Computed values

Compound  Symmetry  Case  Theory  Remark  Result
SiCl$_2$_ad → SiCl_ad + Cl_ad on the (010) facet of ScSi terminated by both Sc and Si (axis lengths c < a < b)  -  -  r2SCAN+rVV10//rev-vdW-DF2  the same calculation in rev-vdW-DF2 missed its lab check; the barrier may be far too high, as the path may not begin at the reactant's lowest pose; only an estimate, as no saddle converged  E$_a$ from the adsorbed reactant 0.60 eV; E$_{TS}$ relative to the gas-phase reactant -2.83 eV
intermediate in the aqueous oxidation of the Si-Si bond of Si(OH)3-SiH3 (a cluster model of silicon) by H2O2 with HF  -  3 further explicit waters, etchant at 1 mol/L, its parts already together, multistep oxidation; at this point: adduct  B3LYP-D4/C-PCM  -  Si–Si distance to the leaving group 2.374 Å
Hf-substitutional Mo in freestanding ML 1T-HfSe$_2$  -  -  r2SCAN+rVV10  depends on the cell's size; a lower bound, as the guest's own compounds aren't counted; not checked against measurements  defect formation energy in the neutral charge state, Hf-rich limit, bulk bcc Mo as the Mo reservoir 3.71 eV; defect formation energy in the neutral charge state, Se-rich limit, bulk bcc Mo as the Mo reservoir -0.69 eV
*CH$_2$CNH → *CH$_2$CN + *H on CoSi$_2$(111) (Si-terminated)  -  -  harmonic transition-state theory on optB88-vdW//rev-vdW-DF2  the same calculation in rev-vdW-DF2 missed its lab check on barriers  log10 of the forward rate coefficient in s⁻¹ at 200 °C -0.7; log10 of the forward rate coefficient in s⁻¹ at 300 °C 1.7; log10 of the forward rate coefficient in s⁻¹ at 400 °C 3.3; log10 of the reverse reaction rate per site in s⁻¹ at unit coverages and 300 °C 5.4; log10 γ at 300 °C, γ = reaction probability per gas-surface collision -0.1
β-Ga$_2$O$_3$  C2/m, #12  magnesium replacing gallium, Ga site surrounded by 6 O atoms averaging 2.00 Å away, m$_{tot}$(q = +1) = 2 μB, m$_{tot}$(q = 0) = 1 μB, q = 0 not in its ground-state configuration  DD-r2SCAN  -  ε(0/+) − E$_v$ 1.21 eV; E$_c$ − ε(0/+) 4.33 eV
the second transition state in the aqueous cleavage of the Si-O bond of Si(OSiH3)(OH)F-OSiH3 (a cluster model of SiO2) by water  -  3 further explicit waters, in pure water, associative path; at this point: 3 H transfers  B3LYP-D4/C-PCM  -  Si–O distance to the leaving group 1.770 Å; modulus of the imaginary frequency ω$_i$ 606 1/cm
In-Ga-Zn oxide (amorphous, 3:1:1 metal atomic ratio)  -  In atom (bonded to 5 O; 2.67 Å from the defect) at an O vacancy holding one H (charge +1; as H on metal; the missing O was bonded to 3 In and 1 Ga; nearest metals Ga at 1.7 Å, In at 2.3 Å, In at 2.6 Å, In at 2.7 Å and In at 3.3 Å)  HSE06 on r2SCAN geometries  such values missed their lab check, which had only other elements; a learned potential made the glass  ¹¹⁵In NQCC (C_Q) -427 MHz
W self-diffusion along the Σ17 (530)[001] symmetric tilt grain boundary in bcc W  -  -  RPBE  the same calculation in r2SCAN missed its lab check  activation energy for diffusion along [001] (including any defect formation energy) 2.62 eV; activation energy for diffusion along [3$\bar{5}$0] (including any defect formation energy) 2.62 eV; activation energy in the easiest direction minus the bulk value -2.25 eV
slab model of the orthorhombic Pca21 HfO$_2$ (111) surface (free-standing, 3 cation layers)  -  bare slab, polar direction along c  r2SCAN on r2SCAN+rVV10 geometries  not checked against measurements  polymorph energy of the bulk from which the slab was cut, measured from the monoclinic (P21/c) bulk 61.7 meV per cation; E$_{vac}$(P+ face) − E$_{vac}$(P− face) -1.19 eV
AlH$_2$(C$_2$H$_4$) + H⁺ dissociation channel of the isolated, rearranged AlH$_3$(C$_2$H$_4$)⁺ ion  -  -  ωB97M-V//ωB97X-D3(BJ)  not checked against measurements  energy of dissociation at 0 K 8.66 eV
Ru(0001) with a quarter monolayer of atomic oxygen adsorbed at hcp hollows in a (2×2) arrangement  -  Cl atom (bonded to Al, and to Ru of the surface) of intact adsorbed AlMe2Cl, surface coverage 0.99 nm⁻²  PBEsol ΔSCF on r2SCAN+rVV10 geometries  its lab check passed, but had no case like this  Cl 2p3/2 binding energy (referenced to the Fermi level, calibrated to one measured line) 198.45 eV
a 5-layer stack of MoS2 in AbA BcB CaC AbA CaC stacking  -  sites lettered from the bottom, anions in capitals  rev-vdW-DF2  not checked against measurements  interplanar spacing across the van der Waals gap between layers 1 and 2 from the bottom 3.018 Å; interplanar spacing across the van der Waals gap between layers 2 and 3 from the bottom 3.017 Å; interplanar spacing across the van der Waals gap between layers 3 and 4 from the bottom 3.017 Å; interplanar spacing across the van der Waals gap between layers 4 and 5 from the bottom 3.018 Å
strontium-doped ZrO$_2$ in the polar Pca2_1 phase, Sr on 3.12% of cation sites with compensating V_O on 1.56% of O sites  -  ε$_{xx}$ = ε$_{yy}$ = 0% referred to the polar phase's (001) plane, this phase's own lowest-energy orientation, one SQS realization, Zr$_{31}$SrO$_{63}$  r2SCAN+rVV10  not checked against measurements  film energy relative to the polar orthorhombic phase (Pca2_1) film 0.0 meV per formula unit
decomposition of chemisorbed or physisorbed N(CH$_3$)$_2$ to surface-bound CH$_3$NCH$_2$ and H on Ni/Si-terminated NiSi(111)  -  -  RPBE//rev-vdW-DF2  not checked against measurements  Δ$_r$E for separately adsorbed species -0.34 eV
monoclinic (P21/c) Hf$_{0.5}$Zr$_{0.5}$O$_2$ with Y on 12.5% and Ge on 6.25% of cation sites and compensating vacancies on 3.12% of O sites  -  zero stress, one Hf$_{13}$Zr$_{13}$Y$_4$Ge$_2$O$_{62}$ special quasirandom structure (SQS)  r2SCAN+rVV10  -  mean net Bader charge of Y 2.25 e; mean net Bader charge of Hf 2.71 e; mean net Bader charge of Zr 2.68 e; mean net Bader charge of Ge 2.50 e; mean net Bader charge of O -1.35 e
IrCp(CO) adsorbed on Ir(111)  -  -  optB88-vdW//rev-vdW-DF2  the same calculation in rev-vdW-DF2 missed its lab check  formation energy w.r.t. Ir(s) + CH$_4$(g) + H$_2$O(g) + H$_2$(g) 5.77 eV
the gas-phase reaction Si(nBu)(NMe2)3 → Si(NMe2)3 + nBu  -  -  ωB97M(2)//PBE0-D3(BJ)  -  DH_298 (bond dissociation enthalpy) 379.7 kJ mol⁻¹
low-density a-InGaZnO$_4$ (ρ = 5.24 g/cm³)  -  O atom (bonded to 4 Zn; 3.15 Å from the defect) at interstitial H (charge -1; as H on metal; nearest metals In at 1.8 Å, Zn at 2.7 Å, Zn at 2.7 Å, Ga at 2.9 Å and Ga at 3.3 Å)  r2SCAN  such values missed their lab check; a learned potential made the glass; usually not the lowest form at this charge  ¹⁷O C_Q 1.27 MHz; η$_Q$ 0.24
the gas-phase reaction Al(vinyl)3 → Al(vinyl)2 + vinyl  -  -  a collision-limit estimate on PBE0-D3(BJ)  not checked against measurements  log10 of an upper bound on the high-pressure rate constant in s⁻¹ at 200 °C -21.3; log10 of an upper bound on the high-pressure rate constant in s⁻¹ at 300 °C -14.2; log10 of an upper bound on the high-pressure rate constant in s⁻¹ at 400 °C -9.2
4H-SiC  P6$_3$mc, #186  complex of oxygen replacing carbon and a silicon vacancy, 4H polytype, charge +1, spin 3/2, on the hexagonal site of C and the quasi-cubic site of Si, about Cs symmetry, nucleus: C with 4 Si at 1.86 to 1.95 Å, 3.12 Å from the atom with the most spin  r2SCAN on HSE06 geometries  a state with opposed spins is lower; not HSE06's ground state  site spin magnetisation (Voronoi-cell integration) 0.051 electrons
dissociative attachment process e + HfCl$_2$Br → Cl + HfClBr⁻ in the gas phase  -  -  r2SCAN-D4//ωB97X-D3(BJ)  not checked against measurements  thermochemical threshold at 0 K 4.14 eV
Si–Si bond rupture in aqueous medium with HCl as the etching species (silicon represented by the cluster Si(OH)$_3$–SiH$_3$)  -  extra explicit H2O: 3, etchant: 1 mol/L, preassociated, pathway: direct, no adduct  r2SCAN-D4/SMD//B3LYP-D4  this method missed its lab check; the change with temperature is unreliable  lg(k/s⁻¹) per bond from Eyring theory at 80 °C and c(preassociated etchant) = 1 mol/L -7.0
Cd_B in free-standing monolayer h-BN  -  -  HSE06  depends on the cell's size; a lower bound, as the guest's own compounds aren't counted; not checked against measurements  neutral defect formation energy under B-rich conditions, with μ_Cd referenced to hcp Cd 8.72 eV; neutral defect formation energy under N-rich conditions, with μ_Cd referenced to hcp Cd 6.05 eV
anatase TiO2 with 1 Pb for Ti and 1 O vacancy in 8 formula units  -  lowest arrangement found, stress-free, space group Cm  r2SCAN+rVV10  not checked against measurements; the anatase cell is partly reconstructed  mean bond distance around Ti 1.905 Å; shortest Ti–ligand distance 1.780 Å; CN_eff(Ti) 5.2; largest deviation of Ti from its ideal lattice site 0.63 Å; mean bond distance around Pb 2.445 Å; shortest Pb–ligand distance 2.348 Å